{"formula": "V_N–O pair near the Si3N4/Al0.25Ga0.75N heterointerface on the polar faces", "case": "1.4 Å into the amorphous Si3N4 from interface 2, the N face, (000-1), of Al0.25Ga0.75N against Si3N4", "xc": "TASK", "remark": "one site in one model; the same calculation in HSE06 missed its lab check", "(+1/-1) charge transition level above the VBM of Al0.25Ga0.75N [eV]": 2.87}
{"formula": "Al substituting for Si near the SiO2/Al0.25Ga0.75N interfaces on both polar faces", "case": "1.7 Å into the amorphous SiO2 from interface 1, the metal face, (0001), of Al0.25Ga0.75N against SiO2, at a site bonded to 4 O", "xc": "r²SCAN", "remark": "one site in one model; the same calculation in HSE06 missed its lab check", "(0/-1) charge transition level above the VBM of Al0.25Ga0.75N [eV]": 0.48}